Crystal; Space group; Case; Theory; Remark; Result
Ag2In2GeSe6; Cc; mobile holes (h⁺); HSE06 with spin–orbit coupling; -; maximum PF/τ at 600 K 19 ×10¹⁰ W/(m K² s)
MgCd4Te5; R3m; holes; HSE06 with spin–orbit coupling; -; maximum power factor per unit relaxation time (PF/τ) for Seebeck magnitudes ≥ 100 μV/K at 600 K 11 ×10¹⁰ W/(m K² s)
Ba3Sn2; P43212; mobile holes (h⁺); HSE06 with spin–orbit coupling; -; "maximum PF/τ at 300 K 9.6 ×10¹⁰ W/(m K² s); maximum PF/τ at 600 K 12 ×10¹⁰ W/(m K² s); maximum PF/τ at 900 K 14 ×10¹⁰ W/(m K² s)"
CsGa7; R-3m; electrons in the conduction band; HSE06 with spin–orbit coupling; -; "maximum PF/τ at 300 K 17 ×10¹⁰ W/(m K² s); maximum PF/τ at 600 K 29 ×10¹⁰ W/(m K² s); maximum PF/τ at 900 K 35 ×10¹⁰ W/(m K² s)"
InTeSe3; P21/m; electrons in the conduction band; HSE06 with spin–orbit coupling; -; "maximum PF/τ at 300 K 0.28 ×10¹⁰ W/(m K² s); maximum PF/τ at 600 K 0.28 ×10¹⁰ W/(m K² s)"
Sb4O5Br2; P21/c; electrons in the conduction band; HSE06 with spin–orbit coupling; -; maximum PF/τ at 600 K 18 ×10¹⁰ W/(m K² s)
In2TiO5; Pnma; mobile holes (h⁺); HSE06 with spin–orbit coupling; -; "maximum PF/τ at 300 K 19 ×10¹⁰ W/(m K² s); maximum PF/τ at 600 K 23 ×10¹⁰ W/(m K² s); maximum PF/τ at 900 K 25 ×10¹⁰ W/(m K² s)"
BaBOF3; P21/c; electrons in the conduction band; HSE06 with spin–orbit coupling; -; maximum power factor per unit relaxation time (PF/τ) for Seebeck magnitudes ≥ 100 μV/K at 600 K 11 ×10¹⁰ W/(m K² s)
CaAgAlF6; P-31c; electrons; r²SCAN with spin–orbit coupling; -; maximum PF/τ at 900 K 16 ×10¹⁰ W/(m K² s)
Ba2CaBi2; Cmc21; electrons; HSE06 with spin–orbit coupling; -; "maximum power factor per unit relaxation time (PF/τ) for Seebeck magnitudes ≥ 100 μV/K at 300 K 3.1 ×10¹⁰ W/(m K² s); maximum power factor per unit relaxation time (PF/τ) for Seebeck magnitudes ≥ 100 μV/K at 600 K 9.8 ×10¹⁰ W/(m K² s); maximum power factor per unit relaxation time (PF/τ) for Seebeck magnitudes ≥ 100 μV/K at 900 K 21 ×10¹⁰ W/(m K² s)"
RbLu(SO4)2; P2/c; mobile holes (h⁺); r²SCAN with spin–orbit coupling; The holes are so heavy that they may hop rather than move in bands, which the calculation assumes; "maximum PF/τ at 600 K 6.2 ×10¹⁰ W/(m K² s); maximum PF/τ at 900 K 5.9 ×10¹⁰ W/(m K² s)"
ZnZrO3; R-3c; mobile holes (h⁺); HSE06 with spin–orbit coupling; -; "maximum PF/τ at 300 K 20 ×10¹⁰ W/(m K² s); maximum PF/τ at 600 K 52 ×10¹⁰ W/(m K² s); maximum PF/τ at 900 K 70 ×10¹⁰ W/(m K² s)"
Sr2CaS3; P-3m1; mobile holes (h⁺); r²SCAN with spin–orbit coupling; -; "maximum PF/τ at 600 K 29 ×10¹⁰ W/(m K² s); maximum PF/τ at 900 K 48 ×10¹⁰ W/(m K² s)"
CdAl4P4Se; R3m; holes; HSE06 with spin–orbit coupling; -; maximum PF/τ at 300 K 3.7 ×10¹⁰ W/(m K² s)
Sc2GeS4; Pnma; electrons in the conduction band; r²SCAN with spin–orbit coupling; -; maximum power factor per unit relaxation time (PF/τ) for Seebeck magnitudes ≥ 100 μV/K at 300 K 11 ×10¹⁰ W/(m K² s)
10H-ZnS; P63mc; electrons in the conduction band; r²SCAN with spin–orbit coupling; -; maximum PF/τ at 900 K 8.5 ×10¹⁰ W/(m K² s)